First-principles data

Calculations on the chalcopyrite CuGaSe2 (110) surface (8.0 Å thick film) with r2SCAN meta-GGA yield an ionization potential of 5.32 eV.
Calculations on the Hf1 N2 Ti1 (100) surface (P4/nmm, No. 129) (6.3 Å thick film) with PET-OMAD-S (machine-learned potential) yield a surface energy γ of 2.85 J m-2.
With rev-vdW-DF2, we obtain for orpiment (As2S3) a calculated band gap of 1.56 eV. Experimentally, it has a band gap of 2.5 eV (monoclinic).
With DFT (PBE), we obtain for Sb substituting for Pb in Cd1 Pb1 Te2 (R-3m, No. 166) (1/7 substitution) (remark: doubtful) a substitution energy of 0.70 eV.
Calculations on the (10-11) surface of AgAl (R-3m) (5.1 Å film) with PW91 yield a surface energy γ of 0.89 J m-2.
Calculations on Ge3 N7 Se1 Si3 (R3, No. 146) (long dopant–dopant distance) with MACE-MPA-0 (machine-learned potential) yield a pair interaction energy E_int (negative values indicate attraction) of 0.511 eV.
Calculations on the half-Heusler NiMnSb (110) surface (6.3 Å thick film) with DFT (PBE) yield a highest spin magnetic moment among all atomic sites of 3.726 μ_B.
With PW91, we obtain for the S1 Sn2 Te1 (11-20) surface (R-3m, No. 166) (8.5 Å thick film) an ionization potential of 4.52 eV.
With PBE+D3(BJ), we obtain for a free-standing 2D crystal of S2 Se2 Sn1 Zr1 (Pm, No. 6) (thickness 1 layer) a heat of formation of -0.84 eV atom⁻¹.
Calculations on C1 Nb1 Ta1 (P31m, No. 157) with PET-MAD-S 1.6 (machine-learned potential) yield a compression modulus of 240 GPa.
With LAK, we obtain for bcc K a N(E) within ~0.4 eV of E_F of 0.731 states/eV per atom.
Calculations on the (010) surface of Fe3Co (Cmmm) (5.9 Å film) with DFT (PBEsol) (remark: doubtful) yield a N(E) within ~0.2 eV of E_F of 0.888 states/eV per atom.
Calculations on Si substituting for In in chalcopyrite CuInSe2 (25% Si doping) with DFT (PBEsol) yield a unit-cell parameter a of 5.718 angstrom, a cell parameter along the c axis of 11.47 angstrom, an average distance from the dopant site to its 4 nearest neighbors of 2.454 angstrom and a change in average atomic volume of -2.282 %.
Calculations on Zn substituting for Ga (site 1 of 2) in Bi1 Ga2 Se4 (P4/nnc, No. 126) (1/8 substitution) with DFT (PBEsol) yield a substitution energy of 1.07 eV.
With DFT (PBEsol), we obtain for the As1 Nb6 P5 (010) surface (Imm2, No. 44) (10.1 Å thick film) a surface energy γ of 3.07 J m-2.
With HSE03, we obtain for the (11-20) surface of GaAlNP (P3m1) (8.7 Å film) a calculated band gap of 1.35 eV.
Calculations on the Cd2 Se3 Zn1 (100) surface (I-4m2, No. 119) (6.4 Å thick film) with PET-OMAD-S (machine-learned potential) yield a surface energy γ of 0.38 J m-2.
With r2SCAN meta-GGA, we obtain for a neutral Si vacancy defect (site 2 of 4) in Si4 Ta1 Ti1 (Amm2, No. 38) (30-atom supercell) a N(E) within ~0.4 eV of E_F of 0.306 states/eV per atom.
Calculations on In substituting for Sn (site 2 of 2) in Ge1 O8 Sn3 (Immm, No. 71) (1/6 substitution) with DFT (PBEsol) yield a substitution energy of 2.32 eV.
Calculations on a neutral Bi-on-Te antisite (6-fold site) in a sheet of GeBi2Te4 (under +1% of biaxial strain in its plane, 28-atom cell) with r2SCAN meta-GGA yield an electron work function of 5.08 eV.
With DFT (PBEsol), we obtain for Ca1 P3 (C2/m, No. 12) a N(E) within ~0.4 eV of E_F of 0.079 states/eV per atom.
Calculations on Zn substituting for Li in H1 Li1 S1 (Ama2, No. 40) (1/16 substitution) with DFT (PBEsol) yield a substitution energy of 3.10 eV.
Calculations on Heusler Co2FeSi with DFT (PBEsol) yield a net spin moment of 1.32 μ_B/atom. Experiment gives it a saturation moment per atom of 1.48 μB (full Heusler).
Calculations on a neutral N vacancy defect in Zr2AlN MAX phase (32-atom supercell) with r2SCAN meta-GGA yield a N(E) within ~0.4 eV of E_F of 0.474 states/eV per atom.